Computed values

Nb1 Se4 V1 (space group P$\bar{6}$m2, hexagonal) by PBE+D3(BJ) => DOS near E$_{F}$ (about ±0.2 eV) 0.591 states/eV per atom, spin polarization ratio near the Fermi energy -18.36 %, largest single-site spin moment (m$_{max}$) 0.923 μ_B
Ge1 Ni1 Pt3 Si3 (space group Pm, monoclinic), at 5 GPa by LDA+SOC => DOS near E$_{F}$ (about ±0.2 eV) 0.276 states/eV per atom